{"compound": "Sc2Zr3Si4", "space_group": "P21/c", "method": "r2SCAN meta-GGA", "scandium 3d density of states at the Fermi energy per eV per scandium atom": 0.80, "zirconium 4d density of states at the Fermi energy per eV per zirconium atom": 0.95, "silicon 3p density of states at the Fermi energy per eV per silicon atom": 0.12}